Computed values

Within vdW-DF2, Ti8Nb in I4/mmm is found to have a calculated band-gap energy of 0.0 eV.
Within MACE-MPA-0 (machine-learned potential), Au4Pd3Y in I4/mmm is found to have a Hill shear modulus of 33.85 GPa, a polycrystalline Young's modulus (Hill) of 92.96 GPa, an elastic stiffness coefficient c11 of 159.6 GPa, an elastic stiffness coefficient c12 of 90.17 GPa, an elastic stiffness coefficient c13 of 112.7 GPa and an elastic stiffness coefficient c33 of 151.0 GPa.
The (100) surface of NiAuSn2 in Pmmn (5.8 Å film) was studied in r²SCAN, where its average nearest-neighbour interatomic distance equals 2.605 Å, its film thickness t from the outermost nuclear positions equals 4.331 Å and its shortest interatomic contact equals 2.516 Å.
Within SCAN, neutral interstitial B in AlV2 in I4/mmm (27-atom host supercell) is found to have a density of electronic states g(E) within roughly 0.4 eV on either side of the Fermi level of 0.812 states/eV per atom.
ordered ZrSb0.5P0.5 in P6_3/mmc was studied in HSE06, where its density of electronic states g(E) within roughly 0.4 eV on either side of the Fermi level equals 0.231 states/eV per atom.
Within GGA-PBEsol, NbVW2 in F-43m is found to have a density of electronic states g(E) within roughly 0.4 eV on either side of the Fermi level of 0.838 states/eV per atom.
Within GGA-PBEsol, a (100)-oriented film of ordered In0.25Ga0.75 (thickness ≈ 8 Å, indexed as {110} in the underlying tetragonal cell, Zn substituted for the outermost Ga) is found to have a calculated band-gap energy of 0.0 eV.
A 2D form of ordered PtS1.5Se0.5 in C2/m (number of layers: 1) was studied in HSEsol, where its calculated direct band gap equals 2.410 eV.
A (11-20)-oriented film of IrLaZn (around 11 angstroms thick, outermost iridium swapped out for platinum) was studied in r²SCAN, where its density of electronic states g(E) within roughly 0.2 eV on either side of the Fermi level equals 0.627 states/eV per atom.
Within HSE06, As replacing Se (site 5 of 5) in Cd4Mg2Se5Te in P1 (1 of 20 replaced) is found to have a substitution energy of 2.7 eV.
Within GGA-PBEsol, BrCl4Cs4I3Pb2 in Amm2 is found to have a ΔEf of -1.6 eV atom⁻¹.
The (010) surface of PtSeTe in C2/m (6.0 Å film) was studied in HSE06 (remark: doubtful: it includes the strain energy of another functional's geometry), where its surface formation energy equals 0.8 J/m².
Within r²SCAN, Ag2Cl3Na in I4/mmm is found to have a calculated direct band gap of 3.252 eV.
Within WC, Zr replacing Hf in Al4HfTa in F-43m (1 of 4 replaced) is found to have a density of electronic states g(E) within roughly 0.4 eV on either side of the Fermi level of 0.461 states/eV per atom.
Within GGA-PBEsol, a neutral K vacancy in K2FeC4O4 in Fddd (44-atom cell, from the pure elements) is found to have a formation energy E_f of 3.0 eV.
Within r2SCAN+D3(BJ)-ATM, S replacing Se (site 2 of 2) in Ba4BrISe2 in P2/m (1 of 8 replaced) is found to have a substitution energy of -0.3 eV.
Within r²SCAN, Y replacing Pd in PdTa in P4/nmm (1 of 16 replaced) is found to have a density of electronic states g(E) within roughly 0.4 eV on either side of the Fermi level of 0.657 states/eV per atom.
Within r2SCAN+rVV10, a neutral Ag-on-Hf antisite defect in AgHfInS4 in Imma (56-atom host supercell) is found to have a calculated widest gap in the density of states around EF of 0.780 eV and a calculated energy gap between occupied and unoccupied states of 0.081 eV.
Within optB88-vdW, a neutral vacancy on the Te sublattice in ordered PtSe1.5Te0.5 in P2/m (24-atom host supercell) is found to have a density of electronic states g(E) within roughly 0.4 eV on either side of the Fermi level of 0.353 states/eV per atom.
Within HSE06, Ru replacing Se (site 1 of 2) in epsilon-InSe (1 of 16 replaced) is found to have a calculated energy gap between occupied and unoccupied states of 1.038 eV, a M_tot per cell of 2 μ_B and a maximum local spin moment of 1.823 μ_B.
P replacing N in Ga2NTi3 in P4_132 (1 of 4 replaced) was studied in r²SCAN, where its substitution energy equals 1.9 eV.
Within PBEsol+SOC, Al2CoNi2Pt in P4mm is found to have a magnetic moment per atom of 0.2 μB per atom.
Within GGA-PBEsol, the (110) surface of Zr4Co in Ibam (10.9 Å film) is found to have a surface formation energy of 1.4 J/m².
Within r²SCAN, Ba2Zn4Ga3Si in P-4m2 is found to have an a-axis lattice constant of 4.455 Å and a c of 10.90 Å.
HfN4TiZr2 in P3m1 was studied in r2SCAN+SOC (remark: doubtful: it includes the strain energy of another functional's geometry), where its ΔEf equals -1.8 eV atom⁻¹.
Within r²SCAN, a (001) film of Au6Ag5In (about 12 Å thick ({110} on the underlying tetragonal axes), with Hg for the outermost Au) (remark: doubtful) is found to have a density of electronic states g(E) within roughly 0.2 eV on either side of the Fermi level of 0.292 states/eV per atom.
Within rev-vdW-DF2, MnNiS4 in C2/m is found to have a magnetic moment per atom of 0.4 μB per atom.
Within GGA-PBEsol, CoCuMgO3 in Pmn2_1 (remark: doubtful) is found to have a spin polarisation of the electronic states near the Fermi level of -48.03 %.
Within GGA-PBEsol, P2Zn in Pna2_1 is found to have a ΔEf of -0.2 eV atom⁻¹. Experiment gives P2Zn (phase not stated) a formation enthalpy of -101.7 kJ/mol, or -0.3513 eV/atom (298 K).
AsC2SeTi4 in P-6m2 was studied in HSE06, where its density of electronic states g(E) within roughly 0.4 eV on either side of the Fermi level equals 0.333 states/eV per atom.
Within rSCAN, AsAu2O8P in P-4 is found to have a reciprocal of the direction-averaged inverse hole effective mass of 2.725 m₀ and an energy of mixing ΔE_mix (reference states: AuAsO4 and AuPO4, both in space group I-4) of 7.476 meV per atom.
A neutral Sn-on-Se antisite defect (next to 2 Hf and 1 Sn) in a sheet of HfS3Se3Sn2 (27-site supercell, all Δμ = 0 relative to the elemental phases) was studied in r2SCAN+SOC (remark: doubtful: it includes the strain energy of another functional's geometry), where its formation energy E_f equals 2.3 eV.